Simulation summary

compound; symmetry; method; electron-phonon coupling constant
BaAlSi; P-6m2; linear response in PBEsol; 0.70
α-ThSi2-type lanthanum disilicide; I41/amd; linear response in PBEsol; 0.55
NiAs-type TiAs; P63/mmc; linear response in PBEsol; 0.34
BaAu2Ge2; I4/mmm; linear response in PBEsol; 0.79